First-principles data

At the r2SCAN+rVV10 level, LiSiS (P$\bar{3}$m1) shows a formation energy of -0.91 eV/atom.
At the DFT (r2SCAN) level, In$_2$PdMg$_2$ (P4mm) shows a formation energy of -0.35 eV/atom.
At the hybrid DFT (HSE06) level, SnSb$_2$Te$_4$ (R$\bar{3}$m) shows a formation energy of -0.17 eV/atom. When it is measured, the formation enthalpy is -140.4 kJ/mol (298 K, EMF).
At the r2SCAN+rVV10 level, Th$_2$PdTe$_6$ (C2/m) shows a formation energy of -0.96 eV/atom.
At the r2SCAN+rVV10 level, Mg$_4$BaSi$_2$ (Cmmm) shows a formation energy of -0.28 eV/atom.
According to DFT (r2SCAN), AcC$_2$ (I4/mmm) has a formation energy of -0.26 eV/atom.
According to DFT (r2SCAN), Rb2Ge2O5 (R32) has a formation energy of -1.90 eV/atom.
According to DFT (r2SCAN), cubic double perovskite barium magnesium tungstate has a formation energy of -3.01 eV/atom.
At the DFT (PBEsol) level, K2Al2Sb2O7 (R-3m) shows a formation energy of -2.14 eV/atom.
At the DFT (r2SCAN) level, TcTi (Pm$\bar{3}$m) shows a formation energy of -0.53 eV/atom.
At the DFT (PBEsol) level, AlLi$_2$F$_5$ (Immm) shows a formation energy of -3.27 eV/atom.
At the DFT (PBE) level, B2 BeCo shows a formation energy of -0.30 eV/atom.
At the vdW-DF-cx level, Tl$_3$O$_2$H$_2$Cl (Cm) shows a formation energy of -0.85 eV/atom.
According to r2SCAN+rVV10, Pd$_2$RbSe$_3$ (R$\bar{3}$m) has a formation energy of -0.69 eV/atom.
According to r2SCAN+rVV10, YC (C2/m) has a formation energy of -0.39 eV/atom.
According to r2SCAN+rVV10, Ca$_2$TlSbTe$_4$ (C2/c) has a formation energy of -1.02 eV/atom.
According to DFT (r2SCAN), MgAl2Te2S2 (R-3m) has a formation energy of -1.05 eV/atom.
According to DFT (PBE), indium arsenate (Cmcm) has a formation energy of -1.37 eV/atom. In experiments on InAsO4 (phase not stated), the formation enthalpy is -233.8 kcal/mol (298 K).
According to DFT (r2SCAN), sodium hydroxide (P2$_1$) has a formation energy of -1.44 eV/atom. In experiments on NaOH (rhombic, Cmcm), the formation enthalpy is -1.47 eV/atom (298 K).
At the r2SCAN+rVV10 level, NaRaP (P63/mmc) shows a formation energy of -0.84 eV/atom.
At the r2SCAN+rVV10 level, CaRa$_2$Br$_6$ (P$\bar{6}$2m) shows a formation energy of -2.42 eV/atom.
According to DFT (r2SCAN), Ca3N2 (C2/m) has a formation energy of -0.91 eV/atom. In experiments on Ca3N2 (Ia-3), the formation enthalpy is -103.2 kcal/mol.
According to DFT (r2SCAN), SnAlK (P4/nmm) has a formation energy of -0.23 eV/atom.
According to DFT (r2SCAN), ZnMnCaP$_2$ (P2$_1$/m) has a formation energy of -0.92 eV/atom.
According to DFT (r2SCAN), Bi$_2$OsHf$_6$ (P$\bar{6}$2m) has a formation energy of -0.30 eV/atom.
At the r2SCAN+D4 level, NbSCl$_3$ (Cm) shows a formation energy of -1.37 eV/atom.
At the DFT (r2SCAN) level, In$_2$Mg$_2$Ba (I4/mmm) shows a formation energy of -0.42 eV/atom.
According to DFT (r2SCAN), MoCoN$_2$ (P6$_3$/mmc) (spin-restricted) has a formation energy of -0.24 eV/atom.
According to rev-vdW-DF2, aluminum thiophosphate (P$\bar{4}$2c) has a formation energy of -0.57 eV/atom.
According to r2SCAN+rVV10, ThZr3Se6 (C2/m) has a formation energy of -1.68 eV/atom.
At the DFT (r2SCAN) level, Nb4Ni4Si7 (I4/mmm) shows a formation energy of -0.65 eV/atom.
According to DFT (PBEsol), MgLi$_5$Si$_2$ (P$\bar{4}$m2) has a formation energy of -0.26 eV/atom.